Crystal	Space group	Case	lab value	Theory	Remark	Static dielectric constant
Ba2Au2Na2Te3Se	P1	-	-	DFT (r2SCAN)	-	11
SrO3	Aea2	-	-	r2SCAN+D4	-	9
SnIn2CdO6	R3	-	-	DFT (r2SCAN)	-	12
Mg2YSbO6	R3	in the YCd2SbO6 lattice	-	DFT (PBEsol)	-	18
Cu3TaS2Te2	Cmm2	+3% uniaxial strain along [010], other dimensions held	-	DFT (PBEsol)	-	8
VCa2AsO7	Cm	uniaxial [100] strain of +1%, laterally clamped	-	DFT (PBEsol)	-	9
alpha′-Ga2S3	Cc	biaxial ε_∥ = -1.2%, (001) plane	unstrained Ga2S3 (γ, F-43m): static permittivity 7.5 (298 K, infrared reflectivity)	DFT (PBEsol)	-	11
Sr2AsBr	R-3m	biaxial ε_∥ = +3.6%, (0001) plane	-	DFT (PBEsol)	-	15
Al3PAsSb	C2221	-	-	DFT (PBEsol)	doubtful	12
GeSi3C4	P-4m2	-	-	DFT (r2SCAN)	-	10
Ba2HFBr2	P-4m2	-	-	DFT (PBEsol)	-	9
NaYIn2I6	R3	-	-	DFT (PBEsol)	-	11